KAuCl4 [I4/mcm] | PBE | total magnetic moment per atom: 0.00 Bohr magnetons per atom
orthorhombic NdPt$_3$Si$_2$ [Imma] | r2SCAN (remark: 4f moments left out) | total magnetic moment per atom: 0.05 Bohr magnetons per atom